First-principles data

According to HSE, La_Zr–v_O in monoclinic ZrO2 (space group P21/c, #14) (charge -2, spin 1/2, on the O site with 3 Zr at a mean 2.09 Å, about C1 symmetry, nucleus: O with 4 Zr at 2.15 to 2.25 Å, 2.2 Å from the atom with the most spin) has an a_iso(¹⁷O) of -0.01 MHz, an axial component of the ¹⁷O hyperfine tensor, (A∥ − A_iso)/2 of -4.72 MHz, an e²qQ/h for ¹⁷O of 0.22 MHz, an electric field gradient asymmetry parameter of 0.36, a site spin magnetisation (Voronoi-cell integration) of 0.057 electrons and an integrated p spin density inside the atomic PAW sphere of 0.010 electrons.